Computed values

- clinopyroxene SrCoGe<sub>2</sub>O<sub>6</sub>, (001) facet, 5.3 Å film: GGA-PBEsol surface energy 0.94 J/m2
- Li<sub>2</sub>BaSiTe<sub>4</sub> (space group I-42m), (100) facet, 7.5 Å film: HSEsol (remark: doubtful: it includes the strain energy of another functional's geometry) surface energy 0.32 J/m2